1. P2 Se6 Sr2 [P2$_{1}$/c, no. 14], valence-band holes: HSE06 + spin-orbit coupling absolute Seebeck coefficient S(T = 600 K) at doping level N = 1e+18 cm⁻³ 717 μV/K, absolute Seebeck coefficient S(T = 600 K) at doping level N = 1e+19 cm⁻³ 519 μV/K, absolute Seebeck coefficient S(T = 600 K) at doping level N = 1e+20 cm⁻³ 322 μV/K, absolute Seebeck coefficient S(T = 600 K) at doping level N = 1e+21 cm⁻³ 134 μV/K
2. Ca1 Sb1 Sr1 [I4/mmm, no. 139]: r2SCAN meta-GGA one-dimensional root-mean-square displacement of calcium at 0 K 5.5 pm, one-dimensional root-mean-square displacement of calcium at room temperature 10.9 pm, one-dimensional root-mean-square displacement of strontium at 0 K 4.7 pm, one-dimensional root-mean-square displacement of strontium at room temperature 11.0 pm, one-dimensional root-mean-square displacement of antimony at 0 K 4.0 pm, one-dimensional root-mean-square displacement of antimony at room temperature 9.8 pm